Within rev-vdW-DF2, a free-standing 2D crystal of InSiS$_{3}$ [P$\bar{3}$1m] (1L) is found to have an E$_{form}$ of -0.6 eV per atom.
Si$_{2}$C$_{3}$ [Cm] was studied in RPA@r2SCAN, where its E$_{form}$ equals 0.2 eV per atom.